{"formula": "RhPtB2", "sg": "I-4m2", "case": "at a pressure of 4.5 GPa", "xc": "vdW-DF-cx", "density of states within about 0.2 eV of the Fermi level [states/eV per atom]": 0.497, "mean Fermi velocity [10⁵ m/s]": 4.595}
{"formula": "WV4C4", "sg": "I4/m", "xc": "HSEsol+SOC", "density of states within about 0.2 eV of the Fermi level [states/eV per atom]": 0.345}
{"formula": "A15 SnMo3", "case": "-1% (001) biaxial strain", "xc": "r²SCAN+D3(BJ)", "density of states within about 0.2 eV of the Fermi level [states/eV per atom]": 0.552, "energy relative to the unstrained cell [meV/atom]": 5.151, "mean in-plane stress, positive in tension [GPa]": -5.155}
{"formula": "D022 Pd3V", "case": "+2% (001) biaxial strain", "xc": "PBEsol", "density of states within about 0.2 eV of the Fermi level [states/eV per atom]": 0.838, "mean Fermi velocity [10⁵ m/s]": 2.834, "spin polarisation near the Fermi level [%]": 24.10, "largest spin moment on one atom [μB]": 0.387, "energy relative to the unstrained cell [meV/atom]": 9.373, "mean in-plane stress, positive in tension [GPa]": 5.165}